DFT results

Within r2SCAN+rVV10, the reaction Mg(PF3)* + PF3(g) → Mg(PF3)2* at a top Mg atom (originally bonded to 5 Cl) on MgCl2 (10-14) (1.56 nm² cell) (remark: not checked against measurements; a state may be metastable) is found to have a reaction energy of the ligand's uptake of 0.44 eV.

Within rev-vdW-DF2//r2SCAN+rVV10, the reaction Ca(tfac)* + Htfac(g) → Ca(tfac)2* + H* (on O) (tfac = trifluoroacetylacetonate) at a top Ca atom (originally bonded to 5 O) on clean (100) surface of CaO (1.37 nm² cell) (remark: not checked against measurements) is found to have a reaction energy of the ligand's uptake of -2.21 eV.

Within rev-vdW-DF2//r2SCAN+rVV10, the reaction Pd(acac)* + Cl* + Hacac(g) → Pd(acac)2* + HCl(g) at a top Pd atom (originally bonded to 4 Cl) on (110) surface of α-PdCl2 (1.55 nm² cell) (remark: not checked against measurements; a state may be metastable) is found to have a reaction energy of the ligand's uptake of 0.25 eV.

Within rev-vdW-DF2//r2SCAN+rVV10, the reaction HfCl2* + F* + HCl(g) → HfCl3* + HF(g) at a top Hf atom (originally bonded to 6 F) on HfF4 (-111) (1.78 nm² cell) (remark: not checked against measurements; a state may be metastable) is found to have a reaction energy of the ligand's uptake of 0.51 eV.

The reaction Ga(OCH3)* + F* + Si(CH3)3(OCH3)(g) → Ga(OCH3)2* + SiF(CH3)3(g) at a top Ga atom (originally bonded to 3 N and 3 F) on GaN(0001) with 3 F per 4 outermost Ga atoms (1.40 nm² cell) was studied in r2SCAN+rVV10 (remark: not checked against measurements; the polar slab has an unscreened field), where its reaction energy of the ligand's uptake equals -0.70 eV.

The reaction ZrBr2* + F* + SiBr4(g) → ZrBr3* + SiFBr3(g) at a top Zr atom (originally bonded to 6 F) on a-ZrF4 (1.39 nm² cell) was studied in ωB97M-V//r2SCAN+rVV10 (remark: not checked against measurements; a state may be metastable; one site of one small amorphous model), where its reaction energy of the ligand's uptake equals 0.34 eV.

Within ωB97M-V//r2SCAN+rVV10, the reaction YCl3* + en(g) → YCl3(en)* (en = ethylenediamine) at a top Y atom (originally bonded to 5 O) on clean bixbyite Y2O3(111) (1.94 nm² cell) (remark: not checked against measurements; a state may be metastable) is found to have a reaction energy of the ligand's uptake of -1.03 eV.

Within r2SCAN+rVV10, the reaction Cu(Me2amd)* + H(Me2amd)(g) → Cu(Me2amd)2* + H* (on O) (Me2amd = N,N'-dimethylacetamidinate) at a top Cu atom (originally bonded to 3 O) on clean (111) surface of CuO (1.39 nm² cell) (remark: not checked against measurements; a state may be metastable; crowded by its periodic images; r2SCAN+rVV10 distorts this crystal's cell) is found to have a reaction energy of the ligand's uptake of -0.74 eV.

The reaction Ga(NH2)* + F* + NH3(g) → Ga(NH2)2* + HF(g) at a top Ga atom (originally bonded to 5 F) on 5-fold site on the GaF3(01-12) surface (2.01 nm² cell) was studied in r2SCAN+rVV10 (remark: not checked against measurements; a state may be metastable), where its reaction energy of the ligand's uptake equals 0.20 eV.

Within HSE06-D3(BJ)//r2SCAN+rVV10, the reaction Al* + F* + CF3COOH(g) → Al(CF3COO)* + HF(g) at a top Al atom (originally bonded to 5 F) on α-AlF3(01-12) at its fivefold site (1.92 nm² cell) (remark: not checked against measurements) is found to have a reaction energy of the ligand's uptake of -1.00 eV.

Within HSE06-D3(BJ)//r2SCAN+rVV10, the reaction Sc* + CO(g) → Sc(CO)* at a top Sc atom (originally bonded to 6 F) on ScF3(100) surface at a six-coordinate site (1.62 nm² cell) (remark: not checked against measurements; a state may be metastable) is found to have a reaction energy of the ligand's uptake of -0.21 eV.

Within r2SCAN+rVV10, the reaction Mg(THF)* + THF(g) → Mg(THF)2* at a top Mg atom (originally bonded to 5 F) on MgF2 (110) (1.58 nm² cell) (remark: not checked against measurements; a state may be metastable) is found to have a reaction energy of the ligand's uptake of 0.22 eV.

The reaction Ga(dmae)* + Hdmae(g) → Ga(dmae)2* + H* (on O) (dmae = 2-dimethylaminoethoxide) at a top Ga atom (originally bonded to 3 O) on Ga2O3(010) (β phase, bare surface) (1.37 nm² cell) was studied in ωB97M-V//r2SCAN+rVV10 (remark: not checked against measurements; the surface is metastable, as it has a lower form), where its reaction energy of the ligand's uptake equals -3.15 eV.

The reaction TiI* + F* + HI(g) → TiI2* + HF(g) at a top Ti atom (originally bonded to 4 O and 2 F) on fluorinated anatase TiO2(101) at 10.3 F/nm² (1.16 nm² cell) was studied in RPBE//r2SCAN+rVV10 (remark: not checked against measurements; a state may be metastable), where its reaction energy of the ligand's uptake equals 1.03 eV.

The reaction Hf(Me2amd)* + F* + H(Me2amd)(g) → Hf(Me2amd)2* + HF(g) (Me2amd = N,N'-dimethylacetamidinate) at a top Hf atom (originally bonded to 6 F) on a-HfF4 (1.39 nm² cell) was studied in RPBE//r2SCAN+rVV10 (remark: not checked against measurements; a state may be metastable; one site of one small amorphous model), where its reaction energy of the ligand's uptake equals 2.27 eV.

The reaction Sn* + F* + CF3COOH(g) → Sn(CF3COO)* + HF(g) at a top Sn atom (originally bonded to 5 O and 1 F) on fluorinated (110)-oriented rutile SnO2 with a surface fluorine concentration of 9.3 atoms nm⁻² (1.29 nm² cell) was studied in RPBE//r2SCAN+rVV10 (remark: not checked against measurements; sensitive to the slab's thickness), where its reaction energy of the ligand's uptake equals 0.54 eV.